Formula  Space group  Method  Density of states within about 0.2 eV of the Fermi level [states/eV per atom]
W$_{2}$MoGeSi$_{5}$  No. 8  DFT (r2SCAN)  0.074